tetragonal CrB (I41/amd) / LAK / average DOS within approximately ±0.4 eV of the Fermi level: 0.566 states/eV per atom
orthorhombic Mo₃S₂Te₆W (Pmm2) / r²SCAN+rVV10 / cell parameter a: 3.451 Å / b-axis length: 13.97 Å / cell parameter along the c axis: 5.970 Å
tetragonal Fe₂MoV (P4/mmm) / PBEsol / c13: 182.5 GPa / c33: 432.2 GPa / c44: 110.6 GPa / Poisson's ratio (Hill): 0.318 / aggregate compressional wave velocity VP: 6.840 km/s / aggregate shear-wave velocity VS: 3.535 km/s
cubic InTi₃ (Pm3̄m), (111) surface, t_film = 9.5 Å / r2SCAN / average DOS within approximately ±0.2 eV of the Fermi level: 1.399 states/eV per atom
hexagonal Ag₂Al₃La (P6/mmm), neutral vacant Ag site (VAg), 36 atoms per supercell, pure elements as reference / PET-OMAD-S (machine-learned potential) / E_f: 0.8 eV
monoclinic ordered InAs₀.₂₅Sb₀.₇₅ (Pm), neutral vacant As site (VAs), 32 atoms per supercell, pure elements as reference / HSE06 (remark: doubtful: it includes the strain energy of another functional's geometry) / E_f: 2.9 eV
tetragonal Ge₂Ta₃ (P4/mbm), (100) surface, t_film = 6.8 Å / PBEsol / work function φ: 4.5 eV
Ba2SrPd9 (C2/m), neutral Ba interstitial, 36-atom cell, from the pure elements / MS-B86bl (remark: doubtful: it includes the strain energy of another functional's geometry) / E_f: 2.1 eV
trigonal Al₆Nb₄RhRu (P3̄m1) / PBEsol / mean atomic volume: 15 Å3/atom
Sc3PdPt2Sn3 (P-62m) / PBEsol / mean atomic volume: 19 Å3/atom
orthorhombic Ge₂HfO₈Zr (Imm2) / SevenNet-0 (machine-learned potential) / mean atomic volume: 11 Å3/atom
HgZn2S3 (R3m), (11-20) surface, 3.9 Å film / HSEsol / ionization energy: 6.7 eV